Computed values

Formula & Theory & Remark & Base-10 logarithm of the high-pressure limiting rate constant (in s⁻¹) at 200 °C & Base-10 logarithm of the high-pressure limiting rate constant (in s⁻¹) at 300 °C & Base-10 logarithm of the high-pressure limiting rate constant (in s⁻¹) at 400 °C \\
\hline
gas-phase reaction GaH2(OiPr) → GaH2(OH) + propene & transition-state theory on r2SCAN-D4//PBE0-D3(BJ) & not checked against measurements & -12.5 & -7.8 & -4.6 \\
the gas-phase reaction Si(NHtBu)(OMe)3 → Si(NH2)(OMe)3 + Me2C=CH2 & transition-state theory on r2SCAN-D4//PBE0-D3(BJ) & not checked against measurements & -15.9 & -10.7 & -7.0 \\
gas-phase reaction AsH2(iBu) → AsH + isobutane & transition-state theory on PBE0-D3(BJ) & not checked against measurements; the products need a change of spin & -8.6 & -4.8 & -2.1 \\
the gas-phase reaction TiCl3(OMe) → TiHCl3 + HCHO & transition-state theory on r2SCAN-D4//PBE0-D3(BJ) & not checked against measurements; the saddle lies below the separated products & -16.7 & -11.4 & -7.6 \\
gas-phase reaction GaH2(NEtMe) → GaH + HNEtMe & transition-state theory on PBE0-D3(BJ) & not checked against measurements & -13.2 & -8.6 & -5.3 \\
gas-phase reaction ZnCl(NEtMe) → ZnCl(NHMe) + C2H4 & transition-state theory on PBE0-D3(BJ) & not checked against measurements & -15.9 & -10.8 & -7.2 \\
gas-phase reaction Zn(NMe2)2 → ZnH(NMe2) + MeN=CH2 & transition-state theory on CCSD(T)//PBE0-D3(BJ) & not checked against measurements & -5.8 & -2.3 & 0.1 \\
gas-phase reaction Ge(NEtMe)2 → GeH(NEtMe) + MeN=CHMe & transition-state theory on ωB97M(2)//PBE0-D3(BJ) & not checked against measurements & -3.7 & -0.6 & 1.6 \\
the gas-phase reaction TaF4(OEt) → TaHF4 + MeCHO & transition-state theory on r2SCAN-D4//PBE0-D3(BJ) & not checked against measurements; the saddle lies below the separated products & -7.9 & -4.2 & -1.6 \\
gas-phase reaction Mo(NtBu)2(StBu)2 → Mo(NtBu)2(SH)(StBu) + Me2C=CH2 & transition-state theory on r2SCAN-D4//ωB97M-V & not checked against measurements & -5.2 & -1.7 & 0.7 \\
gas-phase reaction Sb(OiPr)3 → SbH(OiPr)2 + Me2CO & transition-state theory on r2SCAN-D4//PBE0-D3(BJ) & not checked against measurements & -3.6 & -0.6 & 1.5 \\
gas-phase reaction ScEt3 → ScHEt2 + C2H4 & transition-state theory on ωB97M-V//PBE0-D3(BJ) & not checked against measurements; the saddle lies below the separated products & 3.5 & 5.1 & 6.3 \\
the gas-phase reaction GeMe3(NHtBu) → GeMe3(NH2) + Me2C=CH2 & transition-state theory on ωB97M-V//PBE0-D3(BJ) & not checked against measurements & -17.4 & -12.0 & -8.2 \\
gas-phase reaction Bi(NEt2)3 → Bi(NHEt)(NEt2)2 + C2H4 & transition-state theory on ωB97M-V//PBE0-D3(BJ) & not checked against measurements & -15.3 & -10.3 & -6.7 \\
gas-phase reaction Al(iBu)3 → AlH(iBu)2 + Me2C=CH2 & transition-state theory on r2SCAN-D4//PBE0-D3(BJ) & not checked against measurements; the saddle lies below the separated products & 3.6 & 5.4 & 6.7 \\
gas-phase reaction Sn(iBu)Cl3 → SnHCl3 + Me2C=CH2 & transition-state theory on r2SCAN-D4//PBE0-D3(BJ) & not checked against measurements & -14.3 & -9.5 & -6.1 \\